First-principles data

ordered ZnAs1.25P0.75 in P1, #1 by B1WC => calculated E_g 2.05 eV
SrWO4 (strontium tungstate) in I41/amd, #141 by WC => calculated E_g 4.61 eV
Ca1 Ga3 Zn1(100) in I4mm, #107, slab thickness = 6.2 Å by HSEsol => calculated E_g 0.00 eV
Ir1 Pd1 Rh1(10-10) in P-3m1, #164, slab thickness = 7.0 Å by HSE => calculated E_g 0.00 eV